Computed values

When the (010) Mg2RaS3 surface [Immm, No. 71] (10.4 Å film) is calculated with PBEsol, the ionization energy is 4.88 eV.
We ran PBEsol on a Se-on-Br substitution (site 1 of 4) in Br4CsTl [P212121, No. 19] (6.25% Se) and found that its computed max. energy gap near EF is 0.592 eV.
When Si substituting for B (site 5 of 7) in B7N5P2 [R3m] (14.3% Si) is calculated with MS0, the density of states N(E) averaged over approximately EF ± 0.4 eV is 0.075 states/eV per atom.
We ran SevenNet-0 (machine-learned potential) on a Cu-on-Pt substitution in Au2PtSc4Zn [R-3m, No. 166] (1 in 4) and found that its energy of substitution is 2.06 eV.
We ran BLYP on a film with its surfaces parallel to the (001) planes of CsNaS2Zn (about 8 Å thick (on the ordered crystal's own axes), with Te for the outermost S) and found that its electron affinity χ is 2.43 eV.
When AgCo2Zr3 [P4/mmm, No. 123] is calculated with r2SCAN, the mean atomic volume is 17.2 A^3/atom.
When a neutral vacancy on the Cu sublattice (next to 4 Al, 3 Cu and 4 Ir) in Al3Cu3Ir2 [P3m1, No. 156] (32-atom cell) is calculated with PBEsol, the density of states N(E) averaged over approximately EF ± 0.4 eV is 0.385 states/eV per atom.
When a nanosheet of GeSSnTe [Pm, No. 6] (1 layer) is calculated with r2SCAN, the reciprocal of the direction-averaged inverse hole effective mass is 0.152 m₀.
We ran LDA on the (100) surface of RuAl2 [Fddd] (3.5 Å film) and found that its WF is 3.88 eV.
We ran r2SCAN+D4 on the (11-20) H6K2Si surface [P-3m1, No. 164] (10.6 Å film) and found that its ionization energy is 3.98 eV.
We ran PET-OMat-S (machine-learned potential) on Cu6Ni3PtSc6 [P-6, No. 174] and found that its mean atomic volume is 16.2 A^3/atom.
When a Ru-on-Fe substitution in FeMnSi2 [P4/mmm, No. 123] (1 in 8) is calculated with PBEsol, the energy of substitution is 0.13 eV.
When AuCaLaZn [F-43m, No. 216] is calculated with OFR2, the density of states N(E) averaged over approximately EF ± 0.2 eV is 0.695 states/eV per atom and the average Fermi velocity is 4.149 10⁵ m/s.
We ran r2SCAN on a neutral Ba vacancy in BaMgAl2Si [Imm2] (25-atom cell) and found that its density of states N(E) averaged over approximately EF ± 0.4 eV is 0.272 states/eV per atom.
We ran HSE06 on AgLa5Sn2 [I4/mmm, No. 139] and found that its density of states N(E) averaged over approximately EF ± 0.4 eV is 0.882 states/eV per atom.
We ran HSE06 on a neutral In-on-Ga antisite (next to 4 Sb) in AsGa3In3Sb5 [Cm, No. 8] (36-atom cell, from the pure elements) (remark: doubtful: it includes the strain energy of another functional's geometry) and found that its ΔEf is -0.03 eV.